First-principles data

When rhombohedral Sn2Sr3Ba3O2 [R-3m] (superlattice with 2/2 periodicity) is calculated with DFT (r2SCAN), the mass per unit volume is 5.230 g cm⁻³, the ⟨dNN⟩ is 2.843 angstrom, the cell parameter a is 7.501 angstrom, the c-axis length is 36.91 angstrom, the mean interatomic distance between barium and its 2 nearest neighbouring atoms is 2.715 angstrom and the mean interatomic distance between strontium and its 2 nearest neighbouring atoms is 2.600 angstrom.
We ran DFT-PBEsol on tetragonal NiCoWMo [P4/mmm] (superlattice with 2/2 periodicity) and found that its mass per unit volume is 12.94 g cm⁻³, its ⟨dNN⟩ is 2.613 angstrom, its cell parameter a is 3.718 angstrom, its c-axis length is 14.76 angstrom, its mean interatomic distance between molybdenum and its 12 nearest neighbouring atoms is 2.623 angstrom and its mean interatomic distance between tungsten and its 12 nearest neighbouring atoms is 2.622 angstrom.